| Formula | Symmetry | Case | Functional | Remark | Result |
|---|---|---|---|---|---|
| adsorbate-free NiAl(110) | - | ordered monolayer of the carboxylic acid C19H38O2 (R-COOH → RCOO* + ½ H2, R = octadecyl), molecular coverage 4.33 nm⁻², 1 per periodic cell | rev-vdW-DF2 | - | number of gauche defects in the chains 0 per cell; average number of bonds formed with the substrate 2 per molecule; mean d(O_mol–Al_surf) 1.90 Å |
| amorphous Ga-Zn oxide (Ga:Zn = 2:1) | - | O atom (neighbours Ga at 1.83 Å (which has 4 O), Zn at 1.89 Å (4 O), Zn at 1.90 Å (4 O); 2.83 Å from the defect) at an O vacancy holding one H (charge +1; as H on metal; the missing O was bonded to 2 Ga and 1 Zn; nearest metals Ga at 1.7 Å, Zn at 3.0 Å, Ga at 3.0 Å, Ga at 3.2 Å and Ga at 3.5 Å) | LAK on r²SCAN geometries | such values missed their lab check; a learned potential made the glass; includes a lasting rearrangement of the glass | ¹⁷O QCC (C_Q) 3.16 MHz; EFG asymmetry parameter η 0.88 |
| fragmentation of the vapor-phase THF complex AlCl3(C4H8O) on electron capture into a AlCl3⁻ ion and a THF molecule | - | thf: tetrahydrofuran | CCSD(T)//ωB97X-D3(BJ) | not checked against measurements | reaction threshold energy from thermochemistry at 0 K 0.30 eV |
| beta-Si3N4 | - | Ge-Ge pair (Ge_{Si}–Ge_{Si}), μ_tot(q = -1) = 1 μB, μ_tot(q = -2) = 0 μB, q = -2 in a metastable atomic configuration | DD-r²SCAN | one charge is never the lowest (negative U) | charge-state transition level (-/2-) referenced to the VBM 5.84 eV; charge-state transition level (-/2-) under the CBM 1.11 eV |
| AlN(10-10) surface with every top-layer Al capped by one NH2 and every top-layer N capped by one H | - | reaction N-H* + SiCl4 → N-SiCl3* + HCl (first ligand exchange), in-plane supercell area 0.93 nm² | rev-vdW-DF2//r²SCAN+rVV10 | not checked against measurements | reactant adsorption energy (negative if bound) -0.85 eV; reaction energy from separated reactants to separated products -0.15 eV; reaction energy to the adsorbed product state, referenced to the separated reactants, before desorption -0.57 eV; desorption energy of the gaseous product 0.42 eV |
| S-covered Ag(111) at a coverage of 13.9 S atoms/nm², starting from the clean surface | - | 0.86 nm² slab cell | r²SCAN+rVV10 | a rebuilt layer, which a real surface needn't reach; this method missed its lab check on level shifts | electronic work function 5.38 eV; Δφ vs. the unmodified surface 0.87 eV |
| non-crystalline Al2SiO5 | - | reaction Al-O + H2 → Al-H + H-O of one molecule with one Al-O bond, single typical site: bond length 1.74 Å, Al under attack with 4 O neighbors, departing O with 3 Al neighbors and angles to the bond of 100° and 129° | transition-state theory on r²SCAN+rVV10 | not checked against measurements; a learned potential made the glass; other bonds change too; may be several orders of magnitude too high; the search is unsure in glasses with a metal; the attacked bond doesn't fully break; a higher saddle may lie on the way; no tunnelling or back reaction | log10(k/s⁻¹) at 25 °C, with the molecule already next to the bond -11.4; log10 per-bond rate (s⁻¹, equilibrated with 1 bar of gas, 25 °C) -38.6 |
| hexagonal La2O3 | P-3m1 | F-N pair (F_{O}–N_{O}), charge -1, spin 1/2, on the O site with 6 La at a mean 2.73 Å and the O site with 4 La at a mean 2.39 Å, about Cs symmetry, nucleus: N with 4 La at 2.30 to 2.40 Å, part of the defect, 4.63 Å from the atom with the most spin | HSE06 | this charge is never the stable one; the defect's images may have set the spin's place | nitrogen-14 hyperfine interaction tensor eigenvalue closest to zero -1.05 MHz; intermediate-magnitude principal value of the ¹⁴N hyperfine tensor -1.09 MHz; A(¹⁴N) principal value (largest in magnitude) 4.14 MHz; core-polarization contribution to the ¹⁴N isotropic hyperfine coupling constant -1.51 MHz |
| Ru(0001), with a quarter layer of O in hcp hollows (2×2) | - | C atom (in C8H20N2Si; bonded to 2 H, N and C; C-N 1.47 Å, C-C 1.52 Å; one of 2 alike) of reacted SiH2(NEt2)2 (split into C8H20N2Si (on O and Ru) and 2 × H (on Ru)), coverage 0.57 per nm² | RPBE ΔSCF on r²SCAN+rVV10 geometries | not checked against measurements; other products may be lower | core-level C 1s binding-energy shift (relative to C bonded to 2 H, N and C in gaseous SiH2(NEt2)2, after adding the adsorbate-free surface's work function) -0.63 eV |
| reaction TiCpCl3* → Ti(cyclo[CCHCHCHCH])Cl3* + H* on Al-terminated Al3Ti(110) precovered with 7.1 CH3 per nm² | - | slab cell with a surface area of 1.4 nm² | harmonic transition-state theory on rev-vdW-DF2 | this method missed its lab check on clean surfaces' barriers; the layer has a lower arrangement that the search missed; the search may have missed a lower arrangement of the layer; the layer is metastable; may be too fast, as any rise to the separated fragments isn't counted | log10 of the unblocked reaction probability per gas-surface encounter at 300 °C (no blocking by the layer) -18.0 |
| amorphous indium-gallium oxide (2:1 In:Ga) | - | O atom (bonded to 3 In; 3.99 Å from the defect) at an O vacancy holding two H (charge +2; as one H on metal and a hydroxyl; the missing O was bonded to 1 In and 2 Ga; nearest metals Ga at 2.0 Å, Ga at 2.1 Å, In at 2.4 Å, In at 3.0 Å and Ga at 3.7 Å) | r2SCAN | such values missed their lab check; a learned potential made the glass | ¹⁷O QCC (C_Q) 4.34 MHz; EFG asymmetry parameter η 0.35 |
| α-GaN | - | Ca-Mn pair (Ca_{Ga}–Mn_{Ga}), charge 0, spin 3/2, about Cs symmetry, nucleus: Ga with 4 N at 1.89 to 2.03 Å, 3.3 Å from the atom with the most spin, mean of 2 alike | PBEsol on HSE06 geometries | the isotropic part lacks core polarization | ⁶⁹Ga isotropic hyperfine coupling 30.7 MHz; axial hyperfine coupling constant b of ⁶⁹Ga (with A∥ = a + 2b) 1.74 MHz |
| polar orthorhombic (Pca21) Hf0.5Zr0.5O2 with Ba on 6.25% of the cation sites and compensating vacancies on 3.12% of the O sites | - | on a (111) polar-phase template at 0% epitaxial strain, in its own energetically favored orientation, one Hf15Zr15Ba2O62 quasirandom configuration | r²SCAN+rVV10 | - | average QTAIM atomic charge of Ba 1.53 e; average QTAIM atomic charge of Hf 2.72 e; average QTAIM atomic charge of Zr 2.67 e; average QTAIM atomic charge of O -1.35 e |
| Q³ α-cristobalite SiO2(101) surface (4.9 SiOH nm⁻²) | - | band of the O-H stretch of hydrogen-bonded OH bonded to Si (the lower in wavenumber of 2 such; one mode per cell) at the reacting site after the step Ge-O-H* + Hf(NMe2)4 → Ge-O-Hf(NMe2)3* + HNMe2 (earlier: GeCl4 binds at O-H and loses Cl as HCl, then H2O replaces the grafted group's Cl with OH, releasing HCl (three times)), 1.6 nm² per periodic cell | PBEsol | such values missed their lab check in r2SCAN+rVV10; the product may have lower forms | wave number (harmonic) 2840 cm⁻¹ |
| gas-phase reaction InMe2(SiH3) → InMe2 + SiH3 | - | - | a collision-limit estimate on ωB97M-V//PBE0-D3(BJ) | not checked against measurements | upper limit of log10 k∞ (k∞ in s⁻¹) at 200 °C -11.3; upper limit of log10 k∞ (k∞ in s⁻¹) at 300 °C -6.2; upper limit of log10 k∞ (k∞ in s⁻¹) at 400 °C -2.6 |
| SiMe3(NMe2) adsorbed on fluorinated rutile SnO2(110), with 4.7 terminal F and 4.7 bridging F per nm² | - | coverage 0.78 per nm², reacted: its Si on 2 F, rearranged, and in the adsorbate 1 Si-C bond opened and 1 C-N bond formed | r²SCAN+rVV10 | not checked against measurements; electrons probably enter the slab's conduction band, so it's sensitive to the cell and method; depends on the slab's thickness; other products may be lower | energy of reactive adsorption from the gas phase, negative for exothermic adsorption -2.34 eV |
| an O vacancy with added H and F near the interface of nitrided SiO2 on the polar faces of 4H-SiC | - | 0.9 Å into the amorphous SiO2 from interface 1, the Si face, (0001), of 4H-SiC against nitrided SiO2 | r2SCAN | one site in one model; not checked against measurements | passivation reaction energy (negative if exothermic) exchanging atoms with H2 molecules and F2 molecules (Fermi level at mid-gap of 4H-SiC) -5.44 eV; passivation reaction energy (negative if exothermic) from HF (Fermi level at mid-gap of 4H-SiC) -2.62 eV |
| Ti-alloyed polar Pca2₁ Hf0.75Zr0.25O2 with Ti on 6.25% of cation sites | - | zero stress, single Hf23Zr7Ti2O64 SQS, single domain, axis 1 ∥ long axis, axis 3 ∥ P (fluorite reference) | PBEsol | not checked against measurements | piezoelectric coefficient d33 -2.2 pm/V; piezoelectric coefficient d31 -4.5 pm/V; piezoelectric coefficient d32 -2.3 pm/V; piezoelectric coefficient d15 -4.7 pm/V; piezoelectric coefficient d24 8.4 pm/V; thin-film piezoelectric coefficient d33,f along c, substrate-clamped -4.14 pm/V |
| bilayer of BiTeCl (Te-Bi-Cl from the bottom) in AbC CbA stacking | - | bottom-up stacking notation, uppercase anions | rev-vdW-DF2 | not checked against measurements | potential step (top vacuum minus bottom vacuum) -2006.6 mV |
| GaP | F-43m | interstitial Li at the P core of the 90° Shockley partial, Burgers vector 1/6⟨112⟩, line along ⟨110⟩, glide plane (111), core structure: glide set, with the double-period reconstruction, one defect per 15.4 Å of line | r2SCAN | not checked against measurements; includes the potential of a charged line, which depends on the cell | (+1/-1) transition level above the bulk valence band maximum for the defect at the dislocation core 0.66 eV; (-1/-2) transition level above the bulk valence band maximum for the defect at the dislocation core 0.82 eV; (-2/-3) transition level above the bulk valence band maximum for the defect at the dislocation core 1.08 eV |
| SiMe3(NMe2) adsorbed on hydroxylated α-Al2O3(0001), with 5.1 terminal OH and 5.1 bridging OH per nm² | - | adsorbed as the whole molecule, 0.73 per square nanometre | ωB97M-V//r²SCAN+rVV10 | not checked against measurements; a bond of the surface opens | adsorption energy (negative if bound) -0.91 eV |
| initially clean Al(111) with 1.2 Br atoms added per nm² | - | recoil ejection of AlBr from the surface, recoil group: whole AlBr, direction: outward normal, Al-Al bonds to surface: 6, depth of group's Al below highest atom: 2.37 Å, cell: 0.83 nm², temperature: 0 K | PBEsol on r²SCAN geometries | the same calculation in r2SCAN missed its lab check on differences between elements' cohesive energies | unrelaxed removal energy of neutral AlBr (all atoms fixed) 2.64 eV |
| amorphous oxide with a metal composition of In:Ga:Zn = 5:1:3 | - | In atom (bonded to 6 O; 2.56 Å from the defect) at an O vacancy (charge +2; the missing O was bonded to 3 In and 1 Zn; nearest metals Zn at 2.2 Å, In at 2.4 Å, In at 2.5 Å, In at 2.6 Å and In at 3.0 Å) | HSE06 on r²SCAN geometries | such values missed their lab check, which had only other elements; a learned potential made the glass | ¹¹⁵In NQCC (C_Q) 188 MHz |
| amorphous oxide with a metal composition of In:Ga:Zn = 2:3:1 | - | O atom (bonded to 3 In; 3.29 Å from the defect) at an O vacancy holding two H (charge 0; as two H on metals; the missing O was bonded to 2 In and 1 Ga; nearest metals Ga at 1.8 Å, In at 2.1 Å, In at 2.5 Å, Ga at 3.0 Å and Zn at 3.0 Å) | r2SCAN | not checked against measurements; a learned potential made the glass; with the core hole its sign may differ | initial-state ΔBE(O 1s) vs. the O mean in the defect-free film -0.46 eV; initial-state O 1s core-level binding energy shift relative to the same atom in the defect-free structure -0.06 eV |